Q: What does DFT (r2SCAN) give for an H atom (neighbours Ga at 1.54 Å (which has 3 O), Ga at 2.02 Å (5 O); nearest O at 2.32 and 2.46 Å) at an O vacancy holding one H (charge 0; as H on metal; the missing O was bonded to 3 Ga; nearest metals Ga at 1.9 Å, Ga at 1.9 Å, Ga at 2.5 Å, Ga at 3.3 Å and Ga at 3.5 Å) in a-InGaO (In:Ga = 1:5) (remark: not checked against measurements; a learned potential made the glass; this form is never the stable one in HSE06)?
A: The ¹H Fermi contact hyperfine coupling is 4.8 MHz, the A_min(¹H) (hyperfine principal value of smallest magnitude) is 3.4 MHz, the ¹H A-tensor principal value (middle by absolute value) is 3.9 MHz and the largest-magnitude eigenvalue of the ¹H hyperfine matrix is 7.1 MHz.